First-principles data

GaBNAs (space group Pmm2) | PBEsol | formation energy from the elements: -0.12 eV per atom
CaEu₂Al₆Ge₆ (space group P3̄1m), -3% biaxial strain in the (0001) plane | r2SCAN | DOS near EF (about ±0.4 eV): 0.823 states/eV per atom | spin polarization ratio near the Fermi energy: 90.29 % | maximum atom-resolved spin moment: 6.485 μB